DFT results

Calculations on hexagonal Mo1 N3 Ta2(10-11) surface (P-62m) (9.7 Å thick film) with r2SCAN+SOC yield a workfunction of 4.01 eV.

With optB88-vdW, we obtain for the (110) surface of Rh3PtAl4 (P4/mmm) (10.4 Å film) a workfunction of 5.05 eV.

Calculations on hexagonal Ag3 In1(10-10) surface (P6<sub>3</sub>/mmc) (10.2 Å thick film) with SCAN+rVV10 yield a workfunction of 4.44 eV.

With DFT (r2SCAN), we obtain for tetragonal Mg3 Se4 Sn1(100) surface (I-42m) (9.2 Å thick film) a workfunction of 5.49 eV.